First-principles data

At the DFT (r2SCAN) level, intermetallic SrPd4Al6 (space group P-6m2, #187) shows a Vzz at the Sr nucleus of -3.79 ×10²¹ V/m², a ηQ(Sr) of 0.00, an abs(CQ) for Sr of 27.9 MHz and a highest Sr NQR frequency of 4.65 MHz.
According to hybrid DFT (HSE06), Na3Ho3HfS8 (space group R-3m) (remark: 4f levels left out) has a calculated bandgap of 2.86 eV.
At the hybrid DFT (HSE06) level, barium zinc antimonide (Ba2Zn2Sb3) (space group C2/m, #12) shows a calculated min. direct gap of 0.35 eV, a calculated fundamental gap including spin–orbit effects of 0.20 eV and a calculated minimum direct band gap with spin-orbit coupling of 0.31 eV.
According to DFT (r2SCAN), CoRhGe2 (space group Pmc21) has a n(Co 3d) per atom summed over filled states of 7.9, an occupied Co 3d band centre relative to EF of -2.10 eV, a n(Rh 4d) per atom summed over filled states of 8.3, an occupied Rh 4d band centre relative to EF of -3.03 eV, a n(Ge 4s) per atom summed over filled states of 1.4 and an occupied Ge 4s band centre relative to EF of -9.14 eV.
According to DFT (r2SCAN), AuRuP2O8 (space group P-1, #2) has a second-order elastic constant C24 of -25.1 GPa, a second-order elastic constant C25 of -16.8 GPa, a second-order elastic constant C26 of -9.4 GPa, a second-order elastic constant C34 of -20.9 GPa, a second-order elastic constant C35 of -32.5 GPa and a second-order elastic constant C36 of -5.1 GPa.
According to hybrid DFT (HSE06), RbSmMo2O8 (space group Pbcn) (remark: 4f levels left out) has a calculated min. direct gap of 5.11 eV.
At the r2SCAN+rVV10 level, KNH4O (space group C2/m, #12) shows an electron effective mass m* of 0.50 m_0.
At the DFT (r2SCAN) level, trigonal V2ErK3O8 shows a nearest-neighbour V–O distance of 1.64 Å, a nearest-neighbour Er–O distance of 2.22 Å and a nearest-neighbour K–O distance of 2.55 Å.
According to DFT (r2SCAN), intermetallic Ca6CuGa5 (space group Cmmm, #65) has an elastic shear modulus of 22.2 GPa, a modulus of elasticity of 56.6 GPa, a Poisson ratio (ν) of 0.28, a density of 3.77 g cm⁻³, a B of 42.3 GPa and a universal anisotropy index A^U of 3.6.
According to DFT (r2SCAN), intermetallic BaMgIn6 (space group P4/mmm, #123) has a nearest-neighbour In–In distance of 2.81 Å, a nearest-neighbour Mg–In distance of 2.99 Å and a nearest-neighbour Ba–In distance of 3.84 Å.
At the DFT (r2SCAN) level, intermetallic Zr4Al3 (space group P6/mmm, #191) shows a bulk resistivity times mean free path along the axis where the product is largest of 21.9 ×10⁻¹⁶ Ω m².
According to DFT (r2SCAN), niobium manganese germanide (NbMnGe) (space group P-62m, #189) has an electronic DOS at the Fermi energy of 0.57 per eV per atom.
At the DFT (r2SCAN) level, 119Sn Mössbauer spectroscopy of intermetallic Y2Rh5Zn2Sn (space group P4/mbm, #127) shows a δ(Sn) relative to CaSnO3 or SnO2 of 1.42 mm/s, a Sn Mössbauer ΔEQ of -0.12 mm/s, a Vzz at the Sn nucleus of 1.42 ×10²¹ V/m² and a ηQ(Sn) of 0.00.
According to DFT (r2SCAN), YCN2F (space group P21/m, #11) has a second-order elastic constant C46 of 5.6 GPa.
According to DFT (r2SCAN), Be2(BO3)(OH) (space group Pbca) has an a-axis hole effective mass of 2.2 m_0, a mh* (∥ b) of 3.1 m_0 and a hole effective mass along [001] of 7.5 m_0.
At the DFT (r2SCAN) level, intermetallic TiNi5Ga2 (space group I4/mmm, #139) shows a mean atoms-in-molecules (AIM) basin volume for Ti of 9.1 Å3, a mean atoms-in-molecules (AIM) basin volume for Ni of 12.2 Å3 and a mean atoms-in-molecules (AIM) basin volume for Ga of 11.6 Å3.